Simulation summary

hexagonal ordered W0.25Mo0.75Co [P-6m2]
functional: PBE
lattice constant a: 2.701 angstrom
c: 16.87 angstrom